First-principles data

When AsNiTm in F-43m, No. 216 is calculated with PET-OMat-S (machine-learned potential), the lowest zone-center optical phonon frequency (negative if imaginary) is 172.5 cm-1.
We ran GLLB-SC on 3R-MoS2 and found that its computed smallest direct gap is 2.081 eV.
We ran rVV10 on ordered GaTe0.25Se0.25S0.5 in P3m1, No. 156 (under biaxial strain of +1.5% in the (0001) plane, other dimensions fixed) and found that its avg. NN distance r_NN is 2.495 angstrom, its shortest S–neighbor distance in the first coordination shell is 2.450 angstrom and its longest S bond length in the first coordination shell is 2.454 angstrom.
When Co2Fe2Ni in R3m, No. 160 is calculated with PBE, the lattice constant a is 2.509 angstrom, the unit cell dimension c is 31.04 angstrom, the density is 8.486 g cm⁻³, the avg. NN distance r_NN is 2.488 angstrom, the shortest Fe–neighbor distance in the first coordination shell is 2.509 angstrom and the longest Fe bond length in the first coordination shell is 2.600 angstrom.
When CrN3TiW in P-3m1, No. 164 is calculated with PBEsol, the computed E_gap is 0.00 eV.
We ran r²SCAN on BGdRh3 in Pm-3m, No. 221 ([001] axis strained uniaxially by -2.4%) and found that its density of states within about 0.2 eV of the Fermi energy is 0.485 states/eV per atom, its spin polarisation near the Fermi level is 13.57 % and its maximum site-projected spin moment is 6.831 Bohr magnetons.
We ran r²SCAN on Ga2InN4Y in I-4, No. 82 and found that its m_h* (harmonic average over directions) is 1.299 mₑ.
We ran PBE on ordered Cd0.75Zn0.25Te0.5Se0.5 in Cmm2, No. 35 and found that its cell volume per atom is 31.2 Å³ per atom.
We ran PBE on Sn5Si3 in P-43m and found that its E_f is 0.14 eV/atom.
When ordered In0.2Al0.8Sb in R3m, No. 160 (under an applied pressure of 3 GPa) is calculated with PBEsol (remark: doubtful: two programs disagree under PBEsol), the electron band mass is 0.33 mₑ.
We ran PET-OMAD-S (machine-learned potential) on ordered ReS0.5Se0.5Te in P3m1, No. 156 (remark: doubtful: it includes the strain energy of another functional's geometry) and found that its E_f is 0.04 eV/atom.
We ran r²SCAN on HfN6Zr5 in P2/m, No. 10 (biaxially strained by +1.2% in the (001) plane) and found that its density of states within about 0.4 eV of the Fermi energy is 0.311 states/eV per atom.